First-principles data

r²SCAN predicts that the (001) surface of RbLu(NO3)4 in P-421c has an E_surf of 0.09 J/m².

r²SCAN gives BeY2Si3 in P6/mmm a shear modulus G of 76.9 GPa and a Young's modulus E of 184 GPa.

r²SCAN predicts that FeMnCuO3 in P2_1/m has a shear modulus G of 35 GPa and a Young's modulus E of 97 GPa.

r²SCAN+D4 predicts that CNF5 in P1 has a bulk modulus K of 7 GPa.